Calculated properties

BeGeN2, film with its surfaces parallel to the (110) planes, about 7 Å thick (on the ordered crystal's own axes) by HISS+SOC → calculated direct band gap 3.754 eV